Calculated properties

Compound & Space group & Case & Functional & Lattice thermal conductivity [W/(m K)] & Isotopically pure lattice thermal conductivity [W/(m K)] & Lattice thermal conductivity in 100 nm grains [W/(m K)] & Lattice thermal diffusivity [mm²/s] & Isochoric heat capacity [MJ/(m³ K)] & Heat capacity weighted anharmonic linewidth percent of frequency \\
\hline
ordered HgSn$_{0.5}$Si$_{0.5}$As$_2$ & I$\bar{4}$ & at 300 K & r2SCAN+rVV10 & 0.88 & 0.89 & 0.66 & 0.59 & 1.50 & 3.0 \\